crystal & space group & system & theory & remark & result \\
\hline
Ti2Sn2ReSe10 & - & sheet & revPBE & - & average DOS within approximately ±0.2 eV of the Fermi level 0.532 states/eV per atom; largest single-site spin moment (m$_{max}$) 0.002 μ_B \\
ruthenium diselenide & #194 & - & PBE+D3(BJ) & - & average DOS within approximately ±0.2 eV of the Fermi level 0.976 states/eV per atom; G$_{Hill}$ 18.41 GPa; Young's modulus E in the Hill approximation 49.68 GPa; total energy with respect to the pyrite-type structure 368.8 meV atom⁻¹; VRH Poisson's ratio 0.350 \\
NbCrCN & #156 & on the lattice of NbWCN & WC+SOC & doubtful & average DOS within approximately ±0.2 eV of the Fermi level 0.238 states/eV per atom; mean magnitude of the group velocity on the Fermi surface 2.234 10⁵ m/s \\
Pt$_{2}$Pd$_{3}$Ge$_{2}$Si$_{3}$ & #156 & - & r2SCAN meta-GGA & - & average DOS within approximately ±0.2 eV of the Fermi level 0.384 states/eV per atom \\